Computed values

| Crystal | Symmetry | System | Theory | Remark | Result |
|---|---|---|---|---|---|
| Ag5Si | #189 | - | RPA@r2SCAN | - | formation enthalpy 0.15 eV atom⁻¹ |
| MgZrSc5Sn | #38 | - | HSE06 hybrid DFT | - | volume 23.4 Å^3/atom |
| Li10GeP2S12 | #105 | - | HSE06 hybrid DFT | - | volume 19.4 Å^3/atom |
| CsNa2Bi | #160 | - | DFT (PBEsol) | - | electronic density of states near the Fermi level (within about 0.2 eV) 0.202 states/eV per atom; Fermi-surface average of vF 1.583 10⁵ m/s |
| SnMgSSe | - | two-dimensional crystal, +1.5% biaxial strain in its plane | PET-OMat-S (machine-learned potential) | - | energy difference ΔE with respect to the unstrained lattice 4.586 meV atom⁻¹; mean in-plane 2D stress (positive = tensile) 1.331 N/m |
| CdSc2SnO6 | #146 | +0.5% uniaxial strain along [0001] | DFT (PBEsol) | - | median of the optical transition energies 7.436 eV; energy difference ΔE with respect to the unstrained lattice 0.109 meV atom⁻¹; uniaxial stress σ (positive in tension) 0.813 GPa |
| ScBiGa2O6 | P-3 | - | HSE06 hybrid DFT | - | calculated minimum vertical band gap 3.743 eV |
| CoPtNi2Si4 | #25 | - | PET-OMat-S (machine-learned potential) | - | modulus of rigidity (Hill average) 59.66 GPa; polycrystalline Young's modulus (Hill) 161.3 GPa; Voigt-Reuss-Hill Poisson ratio ν_VRH 0.351; polycrystalline P-wave velocity 5.668 km/s; transverse wave speed cT in a polycrystalline solid 2.712 km/s; elastic-constant Debye temperature TD 392.5 K |
| CoPd5 | R32 | -3% biaxial strain in the (0001) plane, other dimensions held | DFT (PBEsol) | - | magnetization M 0.64 Bohr magnetons per atom |
| VPt2SSe5 | #156 | spins alternating (10-10) planes | rVV10 | - | magnetization M 0.00 Bohr magnetons per atom |
| LaRuCrSi2 | #119 | - | DFT (PBEsol) | - | electronic density of states near the Fermi level (within about 0.2 eV) 0.509 states/eV per atom; spin polarization near the Fermi level 25.03 %; modulus of rigidity (Hill average) 64.69 GPa; polycrystalline Young's modulus (Hill) 165.8 GPa; elastic constant C11 199.5 GPa; elastic constant C12 93.96 GPa |
| Zr8Co6PdPt | #10 | - | r2SCAN meta-GGA | - | B0 140 GPa |
| MgZr3N | #221 | - | MACE-MPA-0 (machine-learned potential) | - | lowest Γ-point phonon frequency excluding acoustic modes (imaginary reported as negative) 138.0 1/cm |
| Ti6MoFe | #139 | +1.5% uniaxial strain along [001] | r2SCAN meta-GGA | - | mean transverse normal strain -0.391 % |
| C7H5AtO2 | #4 | - | r2SCAN+D3(BJ) | - | volume 12.0 Å^3/atom |
| Ru2Al2Co | #160 | - | MACE-MPA-0 (machine-learned potential) | - | formation enthalpy -0.05 eV atom⁻¹ |
| Cu2GeSTe2 | #44 | +0.75% shear strain between [100] and [010] | r2SCAN+SOC | - | electronic density of states near the Fermi level (within about 0.2 eV) 0.233 states/eV per atom |
| CaTiF6 | Fm-3m | - | RPA@r2SCAN | - | formation enthalpy -3.74 eV atom⁻¹ |
| Li2PbCrO4 | I-42m | - | HSE06 hybrid DFT | - | volume 12.1 Å^3/atom |
| ordered Hf0.25Ti0.75O2 | #71 | +1.6% uniaxial strain along [100], other dimensions held | HSE06 hybrid DFT | - | calculated minimum vertical band gap 3.727 eV; hole effective mass mh* harmonically averaged over directions 2.048 m_e; energy difference ΔE with respect to the unstrained lattice 4.435 meV atom⁻¹; uniaxial stress σ (positive in tension) 8.050 GPa |
| MoCoGaC | #187 | - | RPA@r2SCAN | - | relative total energy (P-3m1 phase taken as zero) 24.06 meV atom⁻¹ |
| WPt4Ir3 | #139 | - | rev-vdW-DF2 | - | electronic density of states near the Fermi level (within about 0.2 eV) 1.044 states/eV per atom |
| SrMnNiAs2 | #119 | - | DFT (PBEsol) | - | formation enthalpy -0.63 eV atom⁻¹ |
| Cs2BiF6 | Fm-3m | - | r2SCAN+rVV10 | doubtful: it includes the strain energy of another functional's geometry | formation enthalpy -2.65 eV atom⁻¹ |